Calculated properties

Within scalar-relativistic Hartree-Fock, the sulfur–zinc neutral-atom pair in isolation (lowest electronic state found, relative to the separated-atom limit) (remark: not checked against measurements) is found to have an interaction energy (0.5 Å apart) of 934.6 eV, an interaction energy (0.6 Å apart) of 524.1 eV, an interaction energy (0.7 Å apart) of 290.1 eV, an interaction energy (0.8 Å apart) of 168.2 eV, an interaction energy (0.9 Å apart) of 103.0 eV and an interaction energy (1 Å apart) of 65.87 eV.
the aluminum–mercury neutral-atom pair in isolation (lowest electronic state found, relative to the separated-atom limit) was studied in scalar-relativistic PBE0 (remark: not checked against measurements), where its interaction energy (2 Å apart) equals 1.768 eV, its interaction energy (2.2 Å apart) equals 0.466 eV, its interaction energy (2.4 Å apart) equals -0.087 eV and its interaction energy (2.6 Å apart) equals -0.284 eV.
Within scalar-relativistic PBE0, an isolated pair of neutral O and Ag atoms (lowest electronic state found, relative to the separate atoms) (remark: not checked against measurements) is found to have an interaction energy (1.1 Å apart) of 30.08 eV, an interaction energy (1.2 Å apart) of 17.58 eV, an interaction energy (1.3 Å apart) of 9.721 eV, an interaction energy (1.4 Å apart) of 4.878 eV, an interaction energy (1.5 Å apart) of 1.866 eV and an interaction energy (1.6 Å apart) of 0.040 eV.
the lithium–scandium neutral-atom pair in isolation (lowest electronic state found, relative to the separated-atom limit) was studied in scalar-relativistic MP2 (remark: not checked against measurements), where its interaction energy (1.3 Å apart) equals 6.848 eV, its interaction energy (1.4 Å apart) equals 4.965 eV, its interaction energy (1.5 Å apart) equals 3.726 eV, its interaction energy (1.6 Å apart) equals 2.873 eV, its interaction energy (1.8 Å apart) equals 1.767 eV and its interaction energy (2 Å apart) equals 1.082 eV.
Within scalar-relativistic CCSD(T), the boron–barium neutral-atom pair in isolation (lowest electronic state found, relative to the separated-atom limit) (remark: not checked against measurements) is found to have an interaction energy (1.6 Å apart) of 5.397 eV, an interaction energy (1.8 Å apart) of 2.086 eV and an interaction energy (2 Å apart) of 0.487 eV.
the gallium–barium neutral-atom pair in isolation (lowest electronic state found, relative to the separated-atom limit) was studied in scalar-relativistic ωB97M-V (remark: not checked against measurements), where its interaction energy (2.2 Å apart) equals 2.195 eV, its interaction energy (2.4 Å apart) equals 0.855 eV and its interaction energy (2.6 Å apart) equals 0.063 eV.
the potassium–vanadium neutral-atom pair in isolation (lowest electronic state found, relative to the separated-atom limit) was studied in scalar-relativistic MP2 (remark: not checked against measurements), where its interaction energy (0.25 Å apart) equals 5332.2 eV, its interaction energy (0.3 Å apart) equals 3500.0 eV, its interaction energy (0.35 Å apart) equals 2386.7 eV, its interaction energy (0.4 Å apart) equals 1672.0 eV, its interaction energy (0.45 Å apart) equals 1205.3 eV and its interaction energy (0.5 Å apart) equals 895.9 eV.
Within scalar-relativistic r²SCAN, the krypton–rhodium neutral-atom pair in isolation (lowest electronic state found, relative to the separated-atom limit) (remark: not checked against measurements) is found to have an interaction energy (0.3 Å apart) of 9879.1 eV, an interaction energy (0.35 Å apart) of 6643.9 eV, an interaction energy (0.4 Å apart) of 4706.0 eV, an interaction energy (0.45 Å apart) of 3344.9 eV, an interaction energy (0.5 Å apart) of 2386.1 eV and an interaction energy (0.6 Å apart) of 1315.4 eV.
the copper–silver neutral-atom pair in isolation (lowest electronic state found, relative to the separated-atom limit) was studied in scalar-relativistic LDA (remark: not checked against measurements), where its interaction energy (2.2 Å apart) equals -2.467 eV.
Within scalar-relativistic MP2, the fluorine–iron neutral-atom pair in isolation (lowest electronic state found, relative to the separated-atom limit) (remark: not checked against measurements) is found to have an interaction energy (0.4 Å apart) of 941.4 eV, an interaction energy (0.45 Å apart) of 652.1 eV, an interaction energy (0.5 Å apart) of 458.1 eV, an interaction energy (0.6 Å apart) of 238.4 eV, an interaction energy (0.7 Å apart) of 133.5 eV and an interaction energy (0.8 Å apart) of 79.05 eV.
Within scalar-relativistic CCSD(T), an isolated pair of neutral Fe and Co atoms (lowest electronic state found, relative to the separate atoms) (remark: not checked against measurements) is found to have an interaction energy (0.25 Å apart) of 7590.5 eV, an interaction energy (0.3 Å apart) of 4893.6 eV, an interaction energy (0.35 Å apart) of 3329.3 eV, an interaction energy (0.4 Å apart) of 2361.8 eV, an interaction energy (0.45 Å apart) of 1628.8 eV and an interaction energy (0.5 Å apart) of 1131.4 eV.
Within scalar-relativistic PBE0, the krypton–bismuth neutral-atom pair in isolation (lowest electronic state found, relative to the separated-atom limit) (remark: not checked against measurements; lacks spin-orbit coupling, which matters here) is found to have an interaction energy (3 Å apart) of 0.538 eV, an interaction energy (3.25 Å apart) of 0.249 eV, an interaction energy (3.5 Å apart) of 0.111 eV and an interaction energy (3.75 Å apart) of 0.045 eV.
the iron–zirconium neutral-atom pair in isolation (lowest electronic state found, relative to the separated-atom limit) was studied in scalar-relativistic Hartree-Fock (remark: not checked against measurements), where its interaction energy (0.6 Å apart) equals 951.0 eV, its interaction energy (0.7 Å apart) equals 533.0 eV, its interaction energy (0.8 Å apart) equals 295.4 eV, its interaction energy (0.9 Å apart) equals 169.9 eV, its interaction energy (1 Å apart) equals 101.3 eV and its interaction energy (1.1 Å apart) equals 62.12 eV.
the chlorine–barium neutral-atom pair in isolation (lowest electronic state found, relative to the separated-atom limit) was studied in scalar-relativistic ωB97M-V (remark: not checked against measurements), where its interaction energy (2 Å apart) equals 0.128 eV and its interaction energy (2.2 Å apart) equals -2.782 eV.
Within scalar-relativistic LDA, the oxygen–selenium neutral-atom pair in isolation (lowest electronic state found, relative to the separated-atom limit) (remark: not checked against measurements) is found to have an interaction energy (1 Å apart) of 32.03 eV, an interaction energy (1.1 Å apart) of 14.45 eV, an interaction energy (1.2 Å apart) of 4.321 eV, an interaction energy (1.3 Å apart) of -1.344 eV, an interaction energy (1.4 Å apart) of -4.357 eV and an interaction energy (1.5 Å apart) of -5.798 eV.
the vanadium–tantalum neutral-atom pair in isolation (lowest electronic state found, relative to the separated-atom limit) was studied in scalar-relativistic CCSD(T) (remark: not checked against measurements; lacks spin-orbit coupling, which matters here; less sure, as one determinant describes the pair poorly), where its interaction energy (1.5 Å apart) equals 5.040 eV, its interaction energy (1.8 Å apart) equals -1.605 eV and its interaction energy (2 Å apart) equals -1.961 eV.